Computed values

[r2SCAN] wurtz-stannite CdAg2GeS4, Ag 3d XPS peak, reference: silver, in space group 225: binding energy relative to the valence band maximum = 367.36 eV, shift in binding energy = -0.94 eV, initial-state term of the binding energy shift ΔE_B = -1.88 eV, relaxation contribution to the binding energy shift = 0.94 eV